Compound & Space group & Theory & Work function φ [eV] \\
\hline
La3Ni(031) & No. 62 & r²SCAN & 2.98 \\